We ran GGA-PBE on monoclinic TiSi2O6 in #15 and found that its calculated min. direct gap is 3.418 eV.
When a neutral Sb vacancy (next to 4 S and 2 Te) in a sheet of Sb4S3Te3 (20-atom cell, from the pure elements) is calculated with GGA-PBE, the E_f is 1.7 eV.